Calculated properties

## hexagonal GeO$_{2}$, yttrium dopant on a germanium site (YGe), charge +1, spin 1, about C1 symmetry, nucleus: Ge with 4 O at 1.72 to 1.81 Å, 4.04 Å from the atom with the most spin
HSE06 results
remark: a lower, rearranged state exists; the ground state is unsure
⁷³Ge quadrupolar coupling constant: -30.5 MHz
electric field gradient asymmetry parameter: 0.35
spin density integrated over the atom's Voronoi cell: -0.008 electrons
l = 0 projected spin population in the atom's PAW sphere: -0.006 electrons
integrated p spin density inside the atomic PAW sphere: -0.014 electrons
atomic d spin population ρ$_{d}$ (PAW sphere): 0.004 electrons